LDA on r2SCAN+rVV10 geometries gives a free-standing (101) film of 12 cation layers cut from polar orthorhombic (Pca21) ZrO2 (polar axis c, 1×2 cell, with 1 × (O²⁻ added on the positive face and O²⁻ taken off on the negative face) per 74 Å² cell) (remark: not checked against measurements; rough, as the bare film leaves this phase) an energy change ΔE on adding charges to the faces of the bare film, per pair (negative if exothermic) of -0.751 eV.
HSE06 on r2SCAN+rVV10 geometries gives an isolated slab with 6 metal-atom layers built from bulk ferroelectric Pca21 Hf0.5Zr0.5O2 in the (001) orientation (polar axis c, Hf and Zr in alternate planes, with 4 H2O taken up on each face and 1 × (H⁺ taken off on the positive face and H⁺ added on the negative face) per 26 Å² cell) (remark: not checked against measurements; rough, as the bare film leaves this phase) a total adsorption energy E_ads of H2O per cell, referenced to the clean film (negative = exothermic) of -7.084 eV.
r2SCAN+rVV10 gives an isolated slab with 2 metal-atom layers built from bulk ferroelectric Pca21 HfO2 in the (001) orientation (polar axis c, with 1 × (F⁻ added on the positive face and O replaced by F on the negative face) per 26 Å² cell, faces named by its polarization as cut) (remark: not checked against measurements; the film left that phase as it relaxed, and what it became depends on the search; rough, as the bare film leaves this phase) a ΔE per added surface charge pair vs. the bare slab (HF consumed, H2O released, ΔE < 0 is favorable) of -1.856 eV.